Simulation summary

- (0001)-oriented AlN with three-quarters of a monolayer of fluorine atoms, referenced to the topmost aluminum layer, surface Al atom (bonded to 3 N, and to C of the adsorbate; 1.7 Å below the adsorbate-free surface's top heavy atom; one of 2 alike) beside intact adsorbed AlMe3, θ = 1.00 nm⁻²: PBEsol ΔSCF on r²SCAN+rVV10 geometries (remark: its lab check passed, but had no case like this; the slab has an unscreened polarization field; the slab's own field lowers the top's lines by roughly 0.55 eV against the substrate's; a bond of the surface opens) Al 2p3/2 BE shift from the substrate signal -0.14 eV
- (0001)-oriented α-Al2O3 with its surface hydroxylated to 15.3 bridging OH per nm², Al atom (in C4H10AlO4; bonded to 2 O, and to 3 O of the surface) of the adsorbed product of the step O-AlMe(OiPr)* + O3 → O-Al(OiPr)(OOOMe)* (earlier: AlMe2(OiPr) monomer binds at O-H and loses Me as CH4), θ = 0.73 nm⁻²: PBEsol ΔSCF on r²SCAN+rVV10 geometries (remark: not checked against measurements; the product may have lower forms) relative Al 2p3/2 binding energy (zero at Al bonded to O and 2 C in gas-phase Me2AlOiPr) -1.73 eV